DFT results

| Formula | Symmetry | Theory | Theoretical minimum direct band gap [eV] |
|---|---|---|---|
| rhombohedral CsSiI<sub>3</sub> | R3m | hybrid DFT (HSE06) | 0.67 |
| tetragonal Ga<sub>5</sub>CuSe<sub>8</sub> | P-42m | DFT (r2SCAN) | 0.93 |
| trigonal Sn<sub>4</sub>CaLi<sub>4</sub>Te<sub>7</sub> | P3m1 | hybrid DFT (HSE06) | 0.72 |
| tetragonal CdMgLi<sub>2</sub>Sb<sub>2</sub> | I-42d | hybrid DFT (HSE06) | 1.60 |